Computed values

Task: estimate the r2SCAN result for CuGe2P3 (#9).
Answer: elastic constant C11 185 GPa, elastic constant C12 49.8 GPa, elastic constant C13 39.5 GPa, elastic constant C22 182 GPa, elastic constant C23 39.9 GPa and elastic constant C33 187 GPa

Q: What does r2SCAN give for Y2Pd3AgSn4 (P-4m2)?
A: The elastic constant C11 is 123 GPa, the elastic constant C12 is 72.3 GPa, the elastic constant C13 is 94.5 GPa, the elastic constant C33 is 135 GPa, the elastic constant C44 is 23.9 GPa and the elastic constant C66 is 32.4 GPa.

Task: estimate the r2SCAN result for Ni2Rh2GeSi (#99).
Answer: elastic constant C11 264 GPa, elastic constant C12 202 GPa, elastic constant C13 183 GPa, elastic constant C33 349 GPa, elastic constant C44 78.1 GPa and elastic constant C66 127 GPa

Task: estimate the r2SCAN+rVV10 result for ilmenite-type TiSnO3.
Answer: elastic constant C15 -5.3 GPa